Computed values

diffusion of the interstitial N along the coincidence interface of tetragonal MoSi2(110) with Ru(0001), matched at 7:19 surface cells, rotated by 4.2°, Ru strained by 1.6% and 1.3%
functional: RPBE
remark: the same calculation in r2SCAN missed its lab check; an idealized interface
defect formation energy at the boundary minus that of the same defect in bulk MoSi₂: -2.19 eV